Computed values

Formula  Symmetry  Case  Functional  Remark  Result
ZrN  Fm-3m  cleavage on the (210) plane, cut between atomic planes 1.03 Å apart, with Zr and N outermost on both sides  DFT-r2SCAN  r2SCAN probably overstates the clean faces' magnetism  maximum atomic moment m_max at a rigid cleavage opening of 1.9 Å 0.11 μB; maximum atomic moment m_max at a rigid cleavage opening of 2.6 Å 0.13 μB; maximum atomic moment m_max at a rigid cleavage opening of 3.6 Å 0.13 μB; largest magnetic moment on any atom after complete rigid separation 0.12 μB
Mo3Al  Pm-3n  free-standing 0.61 nm thick (110) film, 7 atomic layers, both faces Mo-terminated and cut 0.87 Å above the next Al layer  DFT-r2SCAN  magnetic here, unlike the bulk, perhaps spuriously; functionals differ widely on its moments  largest local magnetic moment on any atom 0.63 μB; lowest signed atom-resolved magnetic moment (positive along the largest moment) -0.03 μB; summed site magnetic moments Σm_i per 14-atom cell 2.98 μB
tantalum phosphide (TaP)  I41md  free-standing [110] nanowire (d = 1.57 nm), 58 atoms per repeat, as Ta29P29  DFT-r2SCAN  partly reconstructed from the ideal cut; magnetic here, unlike the bulk, perhaps spuriously; another spin state competes  largest local magnetic moment on any atom 0.57 μB; lowest signed atom-resolved magnetic moment (positive along the largest moment) -0.02 μB; summed site magnetic moments Σm_i per 58-atom cell 2.09 μB